DFT results

Compound, Theory, Remark, DC dielectric constant
amorphous Al40Nb38Hf22 oxide, r²SCAN, a learned potential made the glass, 16.0